At the r2SCAN level, triclinic KSc17Se25 [P1, #1] shows a volume of 23.9 Å³/atom. According to r2SCAN, V2W9Sn [I4/mmm] (remark: the magnetic order is undecided) has a magnetic moment of 0.00 μB/atom. As measured, CaB4O7 (amorphous) has a formation enthalpy of -786.2 kcal/mol (298 K, glass). According to r2SCAN, β-calcium tetraborate has a formation energy of -2.80 eV/atom. According to r2SCAN, cubic YMg7 [P-43m, #215] has a magnetic moment of 0.00 μB/atom. At the r2SCAN level, orthorhombic ScNi4Ge [Cmmm, #65] shows a bulk modulus of 175 GPa. At the RPBE level, a (012)-oriented monoclinic Ni3PtSi4 surface [P2_1/m, #11] shows an adsorption energy of C by RPBE of 2.72 eV. At the DD-r2SCANH with spin-orbit coupling level, monoclinic trisodium antimonate [P2/c, #13] shows a calculated band gap of 6.01 eV. According to r2SCAN+rVV10, tetragonal Li9Ag3As4 [I-42m, #121] has a magnetic moment of 0.00 μB/atom. According to HSE06, monoclinic Rb2Ta2WTeO12 [C2/m, #12] has a calculated least direct gap of 4.66 eV, a density of 6.29 g/cm³ and an energy above competing phases of 4 meV/atom. According to r2SCAN, tetragonal TaInSi [P4/nmm, #129] has a formation energy of -0.03 eV/atom. According to r2SCAN, orthorhombic Lu5Sc5Ir8Si20 [Amm2, #38] has a formation energy of -0.89 eV/atom. At the r2SCAN level, RaNi2P4 [Immm] shows a density of 6.16 g/cm³, an energy above competing phases of 6 meV/atom, a cohesive energy of 4.17 eV/atom and a states at Fermi level of 0.29 per eV per atom.